Calculated properties

We ran HISS on O vacancy with added N near the amorphous HfO<sub>2</sub>/amorphous In<sub>3</sub>GaZn<sub>2</sub>O<sub>8</sub> interface (0.5 Å deep in a-In<sub>3</sub>GaZn<sub>2</sub>O<sub>8</sub>, measured from interface 1) (remark: one site in one model; a lower structure may be missing; includes a wider rearrangement of the stack; not checked against measurements) and found that its passivation reaction energy at the midgap Fermi level of amorphous In<sub>3</sub>GaZn<sub>2</sub>O<sub>8</sub>, chemical potential set by N<sub>2</sub> molecules (negative if exothermic) is 1.20 eV and its passivation reaction energy with NH<sub>3</sub> as source and 3/2 H<sub>2</sub> as by-product, E<sub>F</sub> at mid-gap of amorphous In<sub>3</sub>GaZn<sub>2</sub>O<sub>8</sub> (negative if exothermic) is 2.42 eV.

We ran r2SCAN + T-matrix on P on Al's site in wurtzite AlN (P63mc) (neutral) (remark: not checked against measurements) and found that its resonance frequency for phonon scattering is 4.1 THz.

We ran PBEsol (partly with r2SCAN force constants) + T-matrix and Boltzmann transport on Sn on Ga's site in beta-Ga2O3 (C2/m) (octahedral Ga site, charge +1, no free-carrier scattering, 1e20 defects/cm³, averaged over directions) (remark: the same calculation in r2SCAN missed its lab check on dopants that give free carriers) and found that its lattice thermal conductivity at 300 K with defect scattering from the mass difference only is 16.2 W m-1 K-1.

We ran PBEsol on tetragonal (P42/nmc) HfO<sub>2</sub> doped with 9.38 at.% Si (cation basis) (stress-free, Hf<sub>29</sub>Si<sub>3</sub>O<sub>64</sub> SQS supercell, one configuration) (remark: not checked against measurements; the tetragonal cell is distorted, and is tetragonal only on average) and found that its min(a<sub>pc</sub>, b<sub>pc</sub>, c<sub>pc</sub>) is 5.009 angstrom, its intermediate pseudo-cubic cell parameter is 5.018 angstrom and its longest pseudocubic lattice parameter is 5.210 angstrom.

When an In atom (bonded to 6 O; 2.61 Å from the defect) at an O vacancy holding two H (charge +2; as one H on metal and a hydroxyl; the missing O was bonded to 2 Ga and 1 Zn; nearest metals Ga at 2.0 Å, Zn at 2.1 Å, Ga at 2.5 Å, Ga at 3.1 Å and In at 3.4 Å) in amorphous InGaZnO4 is calculated with r²SCAN (remark: not checked against measurements; a learned potential made the glass; without the cell's charged background, about 0.2 eV higher per unit of positive charge; with the core hole its sign may differ), the initial-state In 1s core-level binding energy shift relative to the In average in the defect-free film is 0.30 eV and the initial-state In 1s core-level binding energy shift relative to the same atom in the defect-free structure is 0.08 eV.

When wurtzite-structure Ga<sub>0.75</sub>Sc<sub>0.25</sub>N with 12.5% anion-site occupancy by oxygen and 4.17% charge-compensating metal-site vacancies (stress-free, Ga<sub>34</sub>Sc<sub>12</sub>N<sub>42</sub>O<sub>6</sub> SQS supercell, one configuration) is calculated with r2SCAN+rVV10 (remark: not checked against measurements), the a lattice parameter is 3.281 angstrom and the lattice constant c is 5.162 angstrom.

When polar orthorhombic (Pca21) Hf0.5Zr0.5O2 with Al on 12.5% of the cation sites, Ce on 6.25% of the cation sites and compensating vacancies on 3.12% of the O sites (stress-free, one quasi-random Hf13Zr13Al4Ce2O62 cell, single domain, axis 1 the long one and 3 along the polarization as counted from fluorite) is calculated with HSE06 (remark: not checked against measurements; the polar phase is strongly distorted), the substrate-clamped piezoelectric response d33,f along c is -8.75 pm/V.

When substitutional Ru (Ru<sub>Ir</sub>) in cubic iridium (Fm-3m) is calculated with RPBE + defect scattering theory (remark: spin-orbit coupling would change it), the dilute-limit defect resistivity per at.% is 0.148 μΩ cm per at.%.

When the aqueous cleavage of the Si-O bond of Si(OH)2F-OSi(OH)3 (a cluster model of SiO2) by water (helped by H2PO4⁻) (3 further explicit waters, etchant at 1 mol/L, associative path) is calculated with LC-ωPBE-D3(BJ)/SMD//B3LYP-D4 (remark: this method missed its lab check; in ωB97M-V/SMD it lies below a neighboring minimum, so is no barrier from that side), the Gibbs free energy of TS2 (2 H transfers) relative to the separated reactants at 25 °C is 16.3 kJ mol⁻¹ and the relative Gibbs energy of TS4 (Si-O bond breaking, 25 °C, separated reactants set to zero) is 37.7 kJ mol⁻¹.

When bis(ethylcyclopentadienyl)ruthenium adsorbed on a full inhibitor layer of butanoic acid (bound by nPrCOOH + NH2* → C4H7O2* + NH3; 4.3 per nm²) on a-Si<sub>3</sub>N<sub>4</sub> with an areal density of 4.3 per nm² for NH<sub>2</sub> and 4.3 per nm² for NH (slab cell with a surface area of 1.16 nm²) is calculated with optB88-vdW//r2SCAN+rVV10 (remark: not checked against measurements; one patch of a glass that a learned potential made; the slab has a lower form), the energy change on adsorption of the intact molecule (negative if bound) is -1.07 eV.

When the recoil ejection of Cl from the surface of TiN (100) (bare starting surface, added chlorine coverage 2.8 nm⁻²) (topmost Cl, bonded to 1 surface Ti atom, initial velocity along the outward normal, 0.71 nm² supercell, T = 0 K) is calculated with r2SCAN molecular dynamics (remark: not checked against measurements; the fragment may still share charge with the slab where its flight was stopped; from the kinematics of one elastic head-on hit from behind, so not a sputtering threshold), the binary-collision lower limit on the He ion energy needed for the threshold recoil is 11.5 eV, the binary-collision lower limit on the Ne ion energy needed for the threshold recoil is 4.55 eV, the binary-collision lower limit on the Ar ion energy needed for the threshold recoil is 4.22 eV, the binary-collision lower limit on the Kr ion energy needed for the threshold recoil is 5.04 eV, the binary-collision lower limit on the Xe ion energy needed for the threshold recoil is 6.28 eV and the incident e⁻ energy at the onset of ejection by direct momentum transfer is 64.0 keV.

We ran r2SCAN ΔSCF on interstitial Co in alpha-Al2O3 (R-3c) (charge +3, atom: Co with 6 O at 1.88 Å and 2 Al at 2.26 Å, part of the defect) (remark: such values missed their lab check, which had only other elements) and found that its Co 2p core-level binding energy shift relative to substitutional Co on the Al site in charge state 0 is 1.69 eV, its initial-state contribution to the Co 2p core-level shift relative to substitutional Co on the Al site in charge state 0 is 1.86 eV and its final-state component of the Co 2p CLS (vs. Co_Al with q = 0) is -0.17 eV.